First-principles data

1. Bi2InAgBa (space group I-4m2): HSE06 hybrid DFT calculated band gap with SOC 0.00 eV
2. HfTi2Bi (space group P4/mmm): r2SCAN meta-GGA calculated band gap with SOC 0.00 eV
3. ZnRhAcCa (space group Amm2): r2SCAN meta-GGA calculated band gap with SOC 0.00 eV
4. VPaAlO6 (space group P312): HSE06 hybrid DFT calculated band gap with SOC 2.75 eV
5. NpSi (space group Cmcm): r2SCAN meta-GGA calculated band gap with SOC 0.00 eV
6. WNb2Te6 (space group C2/m): HSE06 hybrid DFT calculated band gap with SOC 0.00 eV
7. TaAgAl2 (space group P4/mmm): r2SCAN meta-GGA calculated band gap with SOC 0.00 eV
8. Pt5Mg2Ge (space group Pbam): HSE06 hybrid DFT calculated band gap with SOC 0.00 eV
9. Sc2Ir3Ga5 (space group Cmc21): r2SCAN meta-GGA calculated band gap with SOC 0.00 eV
10. ZrIr2Cu (space group P4/mmm): r2SCAN meta-GGA calculated band gap with SOC 0.00 eV
11. Np2PdNaSe4 (space group Cmcm): r2SCAN meta-GGA calculated band gap with SOC 0.00 eV
12. Ni4IrPd (space group P4/mmm): r2SCAN meta-GGA calculated band gap with SOC 0.00 eV
13. Hf8C2N3 (space group C2/m): r2SCAN meta-GGA calculated band gap with SOC 0.00 eV
14. MnZr2Hf3 (space group Cmmm): r2SCAN meta-GGA calculated band gap with SOC 0.00 eV
15. Au8Ag2Nb (space group C2/m): r2SCAN meta-GGA calculated band gap with SOC 0.00 eV
16. Cu2TaTiGe4 (space group P4mm): r2SCAN meta-GGA calculated band gap with SOC 0.00 eV
17. Pd2Bi3 (space group R-3c): r2SCAN+rVV10 calculated band gap with SOC 0.00 eV
18. Pt2LuSi2 (space group I4/mmm): r2SCAN meta-GGA calculated band gap with SOC 0.00 eV
19. Bi3AgBa4O12 (space group Im-3m): HSE06 hybrid DFT calculated band gap with SOC 0.00 eV
20. Ga4Au4Ca (space group P4_2/nmc): r2SCAN meta-GGA calculated band gap with SOC 0.00 eV
21. Pd2Ni2Ti2HfAs4 (space group Pm): r2SCAN meta-GGA calculated band gap with SOC 0.00 eV
22. Ba3In2Sn2 (space group C2/m): r2SCAN meta-GGA calculated band gap with SOC 0.00 eV
23. BiTiZr4 (space group C2/c): r2SCAN meta-GGA calculated band gap with SOC 0.00 eV
24. Ca2Rh3IrAs4 (space group P-4m2): r2SCAN meta-GGA calculated band gap with SOC 0.00 eV
25. SnZn2AuBa (space group I4mm): r2SCAN meta-GGA calculated band gap with SOC 0.00 eV
26. Pd8Pt2Cu (space group C2/m): r2SCAN meta-GGA calculated band gap with SOC 0.00 eV
27. CrCu2Rb2Te4 (space group C2/m): r2SCAN+rVV10 calculated band gap with SOC 0.00 eV
28. Al2PdNi3Hf2 (space group P3m1): r2SCAN meta-GGA calculated band gap with SOC 0.00 eV
29. Sc2TaRh3 (space group Cmmm): r2SCAN meta-GGA calculated band gap with SOC 0.00 eV
30. SnInCdS4 (space group Imma): HSE06 hybrid DFT calculated band gap with SOC 0.00 eV
31. Pt2RuLa5 (space group C2/m): r2SCAN meta-GGA calculated band gap with SOC 0.00 eV
32. IrTi6Te2 (space group P-62m): r2SCAN meta-GGA calculated band gap with SOC 0.00 eV